DFT results

## Zr2Ag (I4/mmm)
r²SCAN results
average DOS within approximately ±0.4 eV of the Fermi level: 0.672 states/eV per atom

## Y2Sc4Sn3O2 (I4/mmm)
optB88-vdW results
remark: doubtful: it includes the strain energy of another functional's geometry
formation energy per atom: -1.71 eV/atom

## ScInN2 (C2/c), O substituting for N (next to 3 In and 3 Sc), 1 in 16
r²SCAN+D3(BJ) results
substitution energy: -1.87 eV

## TiAgCu4 (F-43m), neutral titanium vacancy, relative to the pure elements, supercell of 24 atoms
r²SCAN+SOC results
E_form: 2.01 eV

## Hf5Se4 (I4/m), I substituting for Se, 1 in 12
r²SCAN results
average DOS within approximately ±0.4 eV of the Fermi level: 0.443 states/eV per atom

## TaMoC2 (P3), substitutional zirconium on the tantalum site (site 1 of 3), 1 out of 9
MS-B86bl results
average DOS within approximately ±0.4 eV of the Fermi level: 0.308 states/eV per atom

## FeCuAl (P4/nmm), (1 0 0)-oriented surface, slab thickness = 4.4 Å
HSE06 results
vacuum work function: 3.92 eV

## Pd8Cu (I4/mmm), (1 1 0)-oriented surface, slab thickness = 5.8 Å
r²SCAN+SOC results
remark: doubtful: it includes the strain energy of another functional's geometry
specific surface energy: 1.71 J m⁻²

## ordered Zr1.25Ti0.75CdAu (Pm)
LDA results
remark: doubtful: it includes the strain energy of another functional's geometry
formation energy per atom: -0.27 eV/atom

## La2Ru3Ni (R-3m), substitutional strontium on the lanthanum site, 1 out of 8
PBEsol results
average DOS within approximately ±0.4 eV of the Fermi level: 0.967 states/eV per atom

## CaLa9Y2 (P4/mmm)
r²SCAN results
cell length a: 5.285 Å
c lattice constant: 15.89 Å

## ZnBi2F12 (P-1), two-dimensional crystal, 2-layer
HISS+SOC results
computed direct gap E_g,dir: 5.289 eV